Computed values

- tetragonal AgZr2 in I4/mmm: GGA-PBE crystal density 7.478 g cm⁻³, average nearest-neighbor distance 3.042 Å, average bond length from Ag to its 12 closest atoms 3.114 Å
- tetragonal KSrCl3 in P4/mbm: r²SCAN crystal density 2.336 g cm⁻³, average nearest-neighbor distance 2.944 Å, lattice parameter a 7.654 Å, unit-cell edge length c 5.656 Å, average bond length from K to its 8 closest atoms 3.584 Å
- Sb4Se3SI4 in Pm: PBE+D3(BJ) crystal density 5.779 g cm⁻³, average nearest-neighbor distance 2.792 Å, lattice parameter a 8.587 Å, lattice parameter b 4.096 Å, unit-cell edge length c 10.32 Å, conventional unit-cell parameter β 90.41 deg
- orthorhombic Au3In2GaSb2 in Pmm2: GGA-PBE crystal density 9.324 g cm⁻³, average nearest-neighbor distance 2.722 Å, lattice parameter a 4.866 Å, lattice parameter b 8.195 Å, unit-cell edge length c 5.063 Å, average bond length from In to its 4 closest atoms 2.857 Å
- monoclinic InGa2Al2P5 in Pm: GGA-PBEsol crystal density 3.624 g cm⁻³, average nearest-neighbor distance 2.372 Å, lattice parameter a 6.783 Å, lattice parameter b 3.921 Å, unit-cell edge length c 16.12 Å, conventional unit-cell parameter β 98.05 deg
- orthorhombic K2Na2AsCl in Pmn21: GGA-PBEsol crystal density 2.202 g cm⁻³, average nearest-neighbor distance 3.026 Å, lattice parameter a 4.932 Å, lattice parameter b 8.080 Å, unit-cell edge length c 8.875 Å, average bond length from As to its 9 closest atoms 3.162 Å
- monoclinic NaLiGe2Ta2O10 in C2: GGA-PBEsol crystal density 5.800 g cm⁻³, average nearest-neighbor distance 1.854 Å, lattice parameter a 6.618 Å, lattice parameter b 8.978 Å, unit-cell edge length c 7.383 Å, conventional unit-cell parameter β 114.5 deg
- Mn2Co2Al3In in Fmmm: GGA-PBE crystal density 6.652 g cm⁻³, average nearest-neighbor distance 2.574 Å, lattice parameter a 5.881 Å, lattice parameter b 8.452 Å, unit-cell edge length c 8.508 Å, average bond length from Al to its 8 closest atoms 2.580 Å
- Zr2ScN3 in Immm: GGA-PBEsol crystal density 6.437 g cm⁻³, average nearest-neighbor distance 2.252 Å, lattice parameter a 3.198 Å, lattice parameter b 4.522 Å, unit-cell edge length c 9.612 Å, average bond length from Zr to its 6 closest atoms 2.267 Å
- cubic LiSrAl3P4 in P-43m: GGA-PBEsol crystal density 2.487 g cm⁻³, average nearest-neighbor distance 2.408 Å, lattice parameter a 5.847 Å, average bond length from Al to its 4 closest atoms 2.465 Å
- Ta2Nb2PN3 in C2: GGA-PBEsol crystal density 10.80 g cm⁻³, average nearest-neighbor distance 2.258 Å, lattice parameter a 4.236 Å, lattice parameter b 10.61 Å, unit-cell edge length c 4.247 Å, conventional unit-cell parameter β 91.84 deg
- orthorhombic Ba2SrHfTi2O9 in Cmmm: GGA-PBE crystal density 6.412 g cm⁻³, average nearest-neighbor distance 2.165 Å, lattice parameter a 5.749 Å, lattice parameter b 17.21 Å, unit-cell edge length c 4.086 Å, average bond length from Ti to its 6 closest atoms 2.013 Å
- orthorhombic Y4SO5 in P21212: GGA-PBEsol crystal density 5.064 g cm⁻³, average nearest-neighbor distance 2.243 Å, lattice parameter a 6.505 Å, lattice parameter b 7.954 Å, unit-cell edge length c 5.928 Å, average bond length from O to its 4 closest atoms 2.324 Å
- monoclinic ordered Al0.5Ga1.5O3 in Pm: GGA-PBEsol crystal density 5.494 g cm⁻³, average nearest-neighbor distance 1.915 Å, lattice parameter a 5.427 Å, lattice parameter b 3.115 Å, unit-cell edge length c 6.204 Å, conventional unit-cell parameter β 106.9 deg
- rhombohedral TiAlGa2O6 in R3: GGA-PBEsol crystal density 5.327 g cm⁻³, average nearest-neighbor distance 1.918 Å, lattice parameter a 4.993 Å, unit-cell edge length c 13.44 Å, average bond length from Ga to its 6 closest atoms 2.015 Å, average bond length from Ti to its 6 closest atoms 2.040 Å
- monoclinic ordered Cd0.2Mg0.8O in Cm: GGA-PBE crystal density 3.683 g cm⁻³, average nearest-neighbor distance 2.013 Å, lattice parameter a 11.07 Å, lattice parameter b 3.322 Å, unit-cell edge length c 8.182 Å, conventional unit-cell parameter β 119.7 deg